DFT results

Within transition-state theory on rev-vdW-DF2//r2SCAN+rVV10 (no better than guessing on published processes), the initial uptake of RuO4 after the inhibitor 3-hexyne (100 Pa; a full layer wherever it stays) on bare Ru(0001) versus methylated amorphous SiO2 (a model of SiOCH), with 2.8 Si-CH3 and 1.4 OH per nm² (precursor at 10 Pa) (remark: this method missed its lab check on sticking probabilities; first steps on ideal surfaces, not a film's selectivity; one patch of a glass that a learned potential made; the slab may have a lower form; this approach missed its lab check on selectivity; uptake on Ru(0001) is rough; uptake on SiOCH may be too low) is found to have a log10 of the uptake selectivity for Ru(0001) over SiOCH (ratio of rates) at 150 °C of 13.7, a log10 of the uptake selectivity for Ru(0001) over SiOCH (ratio of rates) at 250 °C of 11.9 and a log10 of the uptake selectivity for Ru(0001) over SiOCH (ratio of rates) at 350 °C of 10.4.